Calculated properties

r2SCANh predicts that ordered MgHf0.5Zr0.5TiO5 (Cm, monoclinic) (remark: doubtful: it includes the strain energy of another functional's geometry) has an energy relative to the composition-weighted average of MgZrTiO5 and MgHfTiO5 in their Amm2 forms of 0.082 meV/atom.